a-In-Ga-O (cation ratio In:Ga = 1:5), O atom (neighbours Ga at 1.87 Å (which has 4 O), Ga at 1.88 Å (4 O), Ga at 1.97 Å (4 O); 1.99 Å from the defect) at an O vacancy (charge +2; the missing O was bonded to 1 In and 2 Ga; nearest metals Ga at 2.1 Å, Ga at 2.3 Å, In at 2.4 Å, Ga at 3.1 Å and Ga at 3.2 Å) by r2SCAN with a full core hole (remark: such values missed their lab check; a learned potential made the glass; includes a lasting rearrangement of the glass) -> shift of the onset of the O K-edge absorption (relative to the same atom without the defect) 0.36 eV, shift of the centroid of the O K-edge absorption (relative to the same atom without the defect) -0.09 eV